Simulation summary

Pb<sub>2</sub>GeSSe<sub>2</sub> in Imm2 (lattice fixed to that of Pb<sub>2</sub>SnSSe<sub>2</sub>) was studied in r2SCAN, where its mean distance to the nearest neighbour equals 2.816 Å and its mean distance from the Ge site to its 6 nearest neighbours equals 2.962 Å.

TiPdSi in P-62m (lattice fixed to that of TiCoSi) was studied in r2SCAN, where its mean distance to the nearest neighbour equals 2.362 Å and its mean distance from the Pd site to its 12 nearest neighbours equals 2.618 Å.

Within r2SCAN, Ti<sub>2</sub>Ge<sub>3</sub>C<sub>5</sub> in P3m1 (lattice fixed to that of Ti<sub>2</sub>Si<sub>3</sub>C<sub>5</sub>) is found to have a mean distance to the nearest neighbour of 1.938 Å and a mean distance from the Ge site to its 4 nearest neighbours of 1.938 Å.

ordered In<sub>0.75</sub>Ga<sub>0.25</sub>Se in R3m (biaxially strained by +3% in the (0001) plane, cell otherwise fixed) was studied in r2SCAN+D3(BJ), where its mean distance to the nearest neighbour equals 2.630 Å, its shortest distance from Ga to its first shell of neighbours equals 2.564 Å and its longest distance from Ga to its first shell of neighbours equals 2.629 Å.

Within HSE06+D3, epsilon-InSe in P-6m2 (+2.4% uniaxial strain along [0001], other dimensions held) is found to have a mean distance to the nearest neighbour of 2.642 Å, a shortest distance from Se to its first shell of neighbours of 2.642 Å and a longest distance from Se to its first shell of neighbours of 2.642 Å.

Ca<sub>2</sub>CuSi in Amm2 (lattice fixed to that of Ca<sub>2</sub>IrSi) was studied in r2SCAN, where its mean distance to the nearest neighbour equals 2.652 Å and its mean distance from the Cu site to its 2 nearest neighbours equals 2.292 Å.

GeSi7 in R3 (on the lattice of SnSi7) was studied in r2SCAN, where its mean distance to the nearest neighbour equals 2.346 Å and its mean distance from the Ge site to its 4 nearest neighbours equals 2.470 Å.

CuGaZn in P4/nmm (lattice fixed to that of CuGaAl) was studied in r2SCAN, where its mean distance to the nearest neighbour equals 2.480 Å and its mean distance from the Zn site to its 4 nearest neighbours equals 2.495 Å.

Within r2SCAN, Al<sub>4</sub>Se<sub>3</sub>S<sub>2</sub> in C2/m (lattice fixed to that of In<sub>4</sub>Se<sub>3</sub>S<sub>2</sub>) is found to have a mean distance to the nearest neighbour of 2.487 Å and a mean distance from the Al site to its 6 nearest neighbours of 2.809 Å.

CdMgZnSSe2 in Cc (+1.5% uniaxial strain along [010], other dimensions held) was studied in r2SCAN, where its mean distance to the nearest neighbour equals 2.445 Å, its shortest distance from Zn to its first shell of neighbours equals 2.352 Å and its longest distance from Zn to its first shell of neighbours equals 2.485 Å.

Within r2SCAN, ordered InAs<sub>0.2</sub>Sb<sub>0.8</sub> in I-4m2 (lattice fixed to that of Ga<sub>5</sub>AsSb<sub>4</sub>) is found to have a mean distance to the nearest neighbour of 2.605 Å and a mean distance from the In site to its 4 nearest neighbours of 2.618 Å.

Ga<sub>5</sub>N<sub>2</sub>As<sub>3</sub> in R3m (lattice fixed to that of Ga<sub>5</sub>N<sub>2</sub>P<sub>3</sub>) was studied in r2SCAN, where its mean distance to the nearest neighbour equals 2.124 Å and its mean distance from the As site to its 4 nearest neighbours equals 2.310 Å.

Within r2SCAN, IrPt<sub>3</sub> in Pm-3m (lattice fixed to that of IrRh<sub>3</sub>) is found to have a mean distance to the nearest neighbour of 2.694 Å and a mean distance from the Pt site to its 12 nearest neighbours of 2.694 Å.

HfTiN<sub>2</sub>S in I4mm (biaxially strained by +1% in the (001) plane, cell otherwise fixed) was studied in HSE06, where its mean distance to the nearest neighbour equals 2.099 Å, its shortest distance from Ti to its first shell of neighbours equals 2.052 Å and its longest distance from Ti to its first shell of neighbours equals 2.233 Å.

CaNi<sub>4</sub>O<sub>8</sub> in R-3m (biaxially strained by +1.5% in the (0001) plane, cell otherwise fixed) was studied in r2SCAN, where its mean distance to the nearest neighbour equals 1.933 Å, its shortest distance from Ca to its first shell of neighbours equals 2.385 Å and its longest distance from Ca to its first shell of neighbours equals 2.385 Å.

Zr<sub>3</sub>GeO<sub>8</sub> in I-42m (sheared by +0.75% between the [001] and [110] axes) was studied in r2SCAN, where its mean distance to the nearest neighbour equals 1.943 Å, its shortest distance from O to its first shell of neighbours equals 1.775 Å and its longest distance from O to its first shell of neighbours equals 2.184 Å.

Cu<sub>3</sub>Si<sub>2</sub> in R-3m (sheared by +3.38% between the [0001] and [1-100] axes) was studied in r2SCAN, where its mean distance to the nearest neighbour equals 2.451 Å, its shortest distance from Cu to its first shell of neighbours equals 2.440 Å and its longest distance from Cu to its first shell of neighbours equals 2.681 Å.

Within r2SCAN, AuSn<sub>2</sub>In in I-4m2 (lattice fixed to that of AuAg<sub>2</sub>In) is found to have a mean distance to the nearest neighbour of 2.937 Å and a mean distance from the Sn site to its 12 nearest neighbours of 2.962 Å.

Fr<sub>3</sub>CsPt<sub>2</sub>H<sub>4</sub> in Amm2 (biaxially strained by +3% in the (100) plane, cell otherwise fixed) was studied in HSE06, where its mean distance to the nearest neighbour equals 2.289 Å, its shortest distance from Fr to its first shell of neighbours equals 3.214 Å and its longest distance from Fr to its first shell of neighbours equals 3.782 Å.

In<sub>3</sub>Al<sub>4</sub>P<sub>7</sub> in R3m (+3.6% uniaxial deformation along [1-100], cell otherwise fixed) was studied in PBEsol, where its mean distance to the nearest neighbour equals 2.418 Å, its shortest distance from In to its first shell of neighbours equals 2.517 Å and its longest distance from In to its first shell of neighbours equals 2.566 Å.

Within r2SCAN, Mg3ZnO4 in Pmmm (+2.4% biaxial strain in the (001) plane, other dimensions held) is found to have a mean distance to the nearest neighbour of 2.129 Å, a shortest distance from Mg to its first shell of neighbours of 2.113 Å and a longest distance from Mg to its first shell of neighbours of 2.158 Å.

MoSi<sub>2</sub> in P4/mmm (lattice fixed to that of MoAl<sub>2</sub>) was studied in r2SCAN, where its mean distance to the nearest neighbour equals 2.658 Å and its mean distance from the Si site to its 6 nearest neighbours equals 2.687 Å.

LiRhS2 in P-3m1 (+1.5% shear strain between [0001] and [1-100]) was studied in r2SCAN, where its mean distance to the nearest neighbour equals 2.445 Å, its shortest distance from Rh to its first shell of neighbours equals 2.390 Å and its longest distance from Rh to its first shell of neighbours equals 2.395 Å.

Within r2SCAN, ordered Mg<sub>0.5</sub>Cd<sub>0.5</sub>Se in R3m (lattice fixed to that of MgZnSe<sub>2</sub>) is found to have a mean distance to the nearest neighbour of 2.494 Å and a mean distance from the Cd site to its 4 nearest neighbours of 2.554 Å.

In3Ga2P3Sb2 in R3m (+3% uniaxial strain along [1-100], other dimensions held) was studied in r2SCAN, where its mean distance to the nearest neighbour equals 2.544 Å, its shortest distance from P to its first shell of neighbours equals 2.376 Å and its longest distance from P to its first shell of neighbours equals 2.619 Å.

LaLuV2O8 in I-4m2 (on the lattice of LuInV2O8) was studied in HSE06, where its mean distance to the nearest neighbour equals 1.765 Å and its mean distance from the La site to its 8 nearest neighbours equals 2.376 Å.

ZnN<sub>6</sub> in C2 (biaxially strained by -2.4% in the (001) plane, cell otherwise fixed) was studied in r2SCAN, where its mean distance to the nearest neighbour equals 1.277 Å, its shortest distance from N to its first shell of neighbours equals 1.134 Å and its longest distance from N to its first shell of neighbours equals 1.217 Å.

Rb<sub>2</sub>AlF<sub>6</sub> in P-3m1 (lattice fixed to that of K<sub>2</sub>AlF<sub>6</sub>) was studied in PBEsol, where its mean distance to the nearest neighbour equals 2.023 Å and its mean distance from the Rb site to its 12 nearest neighbours equals 2.860 Å.

Within r2SCAN, In<sub>2</sub>Al<sub>2</sub>PAs<sub>3</sub> in Cm (lattice fixed to that of Ga<sub>2</sub>Al<sub>2</sub>PAs<sub>3</sub>) is found to have a mean distance to the nearest neighbour of 2.393 Å and a mean distance from the In site to its 4 nearest neighbours of 2.500 Å.

Ag2ZnGeSeTe3 in Cm (on the lattice of Ag2CdGeSeTe3) was studied in r2SCAN, where its mean distance to the nearest neighbour equals 2.607 Å and its mean distance from the Zn site to its 4 nearest neighbours equals 2.712 Å.

CdZn<sub>3</sub>S<sub>3</sub>Se in R3m (sheared by +4.5% between the [0001] and [11-20] axes) was studied in HSE06, where its mean distance to the nearest neighbour equals 2.386 Å, its shortest distance from Se to its first shell of neighbours equals 2.439 Å and its longest distance from Se to its first shell of neighbours equals 2.470 Å.

SrCu2Sn2 in C2/m (+2% uniaxial strain along [001], other dimensions held) was studied in r2SCAN, where its mean distance to the nearest neighbour equals 2.731 Å, its shortest distance from Sr to its first shell of neighbours equals 3.203 Å and its longest distance from Sr to its first shell of neighbours equals 3.858 Å.